{"formula": "alpha-quartz SiO2", "sg": "P3221", "case": "carbon on the oxygen site paired with boron on the silicon site, charge 0, spin 1/2, about C1 symmetry, nucleus: Si with 3 O at 1.62 to 1.63 Å and 1 C at 1.85 Å, 1.85 Å from the atom with the most spin", "xc": "r2SCAN on HSE06 geometries", "integrated spin magnetization in the atom's Voronoi volume [electrons]": 0.028}
{"formula": "SF6 adsorbed on Si(100)-(2×1), with one Cl on each dimer atom", "case": "coverage 0.85 per nm², intact", "xc": "r2SCAN+rVV10", "remark": "not checked against measurements", "energy of adsorption, negative when adsorption is favorable [eV]": -0.19}
{"formula": "InP", "case": "sulfur on the phosphorus site, charge +1, no free-carrier scattering, 1e20 defects/cm³", "xc": "HSE06 (partly with r2SCAN force constants) + T-matrix and Boltzmann transport", "remark": "the same calculation in r2SCAN missed its lab check on dopants that give free carriers", "average mass-only phonon-defect scattering rate at 0.5 THz [ns⁻¹]": 4e-06, "average mass-only phonon-defect scattering rate at 1 THz [ns⁻¹]": 7.9e-05, "average mass-only phonon-defect scattering rate at 1.5 THz [ns⁻¹]": 0.00064, "average mass-only phonon-defect scattering rate at 2 THz [ns⁻¹]": 0.0035, "average mass-only phonon-defect scattering rate at 3 THz [ns⁻¹]": 0.0024}
{"formula": "[Co(H2O)6]3+ in water", "case": "octahedral, singlet", "xc": "ωB97M-V/SMD//B3LYP-D4 with 12 explicit outer waters", "average combined charge of the outer solvating waters in the intrinsic atomic orbital scheme [e]": 1.02}
{"formula": "amorphous InGaZnO4 cooled from the melt at 3 K/ps", "case": "Ga atom (bonded to 4 O; 3.99 Å from the defect) at interstitial H (charge +1; as a hydroxyl; nearest metals Zn at 2.4 Å, Zn at 2.5 Å, In at 2.6 Å, Ga at 2.9 Å and In at 3.0 Å)", "xc": "r²SCAN", "remark": "such values missed their lab check; a learned potential made the glass; includes a lasting rearrangement of the glass", "C_Q(⁷¹Ga) [MHz]": 14.8, "EFG tensor asymmetry": 0.62}
{"formula": "Hf0.5Zr0.5O2:(Lu,Ta) in the polar Pca2₁ phase, on 6.25% and 6.25% of cation sites respectively", "case": "stress-free, one quasi-random Hf14Zr14Lu2Ta2O64 cell, uniform polarization reversal through the tetragonal structure", "xc": "LDA", "remark": "not checked against measurements", "barrier height for polarization switching [meV per formula unit]": 52.1, "reaction energy of polarization switching, E_final − E_initial, without dopant rearrangement [meV per formula unit]": -3.0, "Psp (half the switching charge along c) [μC/cm2]": 56.5}
{"formula": "MgAl2O4 spinel", "sg": "Fd-3m", "case": "interstitial Cu", "xc": "r2SCAN with HSE06 band edges", "remark": "a lower state may be missing; less sure for a partly filled d or f shell; the host's gap may be too narrow", "trap level Et − Ev (+2/+1) [eV]": 2.38, "trap depth Ec − Et (+2/+1) [eV]": 4.81}
{"formula": "OH⁻-induced splitting of GeCl3-OGeH3 (GeO2 model cluster) at its Ge–O bond under aqueous conditions", "case": "3 further explicit waters, etchant at 1 mol/L, associative path", "xc": "ωB97M-V/SMD//B3LYP-D4", "remark": "this method missed its lab check", "electronic energy of the reactant complex relative to the isolated reactants [kJ/mol]": -25.8, "electronic energy of the first saddle point (Ge–O bond making with H transfer) relative to the separated-reactant asymptote [kJ/mol]": -24.7, "electronic energy of the first intermediate (adduct) relative to the separated reactants [kJ/mol]": -145.6, "TS2 electronic energy referenced to the free reactants (Ge-O bond-forming step) [kJ/mol]": -124.6, "electronic energy ΔE of intermediate 2 (adduct) referenced to the free reactants [kJ/mol]": -134.1, "ΔE‡ of TS3 for 2 H transfers, measured from the separated reactants [kJ/mol]": -99.1}
{"formula": "bare SrO-terminated tetragonal SrTiO3(001)", "case": "etch step CH3F(g) → CH3 (on 1 O) + F (on 2 Sr) (CH3F breaking its C-F bond), 1.21 nm² cell", "xc": "RPBE//r2SCAN+rVV10", "remark": "not checked against measurements", "Ea from the adsorbed state [eV]": 1.87, "ETS relative to the separated reactants [eV]": 1.85, "activation barrier in the reverse direction [eV]": 3.19}
{"formula": "TiSi", "sg": "Pnma", "case": "freestanding [010]-oriented nanowire, 0.56 nm in diameter,, 6 atoms per repeat, as Ti3Si3, 300 K, current along the wire", "xc": "r²SCAN", "remark": "not checked against measurements; magnetic here, unlike the bulk, perhaps spuriously", "ballistic Landauer conductance [G₀]": 0.973, "area-normalized ballistic conductance [×10¹⁵ S/m²]": 0.309, "(G_bal/A)/(G_bal/A)_bulk": 1.23, "fraction of bulk conductivity at the same constant scattering time": 0.671, "majority-spin fraction of the ballistic conductance [%]": 0.0}
{"formula": "C4H13N3 in water", "case": "singlet; ligand, in any protonation state: diethylenetriamine", "xc": "B3LYP-D4/C-PCM with 12 explicit outer waters", "average number of H-bonds donated to outer-shell waters": 0.7, "average number of hydrogen bonds accepted from outer-sphere water molecules": 3}
{"formula": "gaseous CHFI", "case": "name: fluoroiodomethyl radical", "xc": "ωB97X-D3(BJ)", "integrated spin density on the F atom (Hirshfeld partitioning)": 0.12, "integrated spin density on the I atom (Hirshfeld partitioning)": 0.15}
{"formula": "elementary step SiF3N(CH3)2* → N(CH3)2* + SiF3* on Si-terminated RhSi(011) in the MnP structure (b < a < c setting)", "xc": "optB88-vdW//rev-vdW-DF2", "remark": "the same calculation in rev-vdW-DF2 missed its lab check", "activation barrier relative to the adsorbed reactant [eV]": 0.23, "apparent activation energy relative to the gas-phase reactant [eV]": -0.73}
{"formula": "Ru(C2H4)Cp(CO)2 adsorbed on Ru(10-11)", "xc": "r2SCAN+rVV10//rev-vdW-DF2", "remark": "the same calculation in rev-vdW-DF2 missed its lab check; a ligand is bound by another atom than usual; some starts fell apart, so it may be short-lived", "formation energy relative to Ru(s), CH4(g), H2O(g) and H2(g) [eV]": 7.37}
{"formula": "Cd atom inserted into amorphous SiO2", "case": "charge +2, Fermi level at mid-gap, mean over cells' lowest sites", "xc": "HSE06 on r2SCAN geometries", "remark": "not checked against measurements; a learned potential made the glass", "dissolution energy with respect to a free Cd atom [eV]": 1.74}
{"formula": "aqueous [RuF2(OH)(H2O)3]", "case": "octahedral, doublet", "xc": "ωB97M-V/SMD//B3LYP-D4 with no outer waters", "E(HOMO) [eV]": -8.640, "lowest unoccupied MO energy (orbital may be spatially diffuse) [eV]": 0.220, "implicit solvation energy [kJ/mol]": -220.9, "μ [D]": 11.32}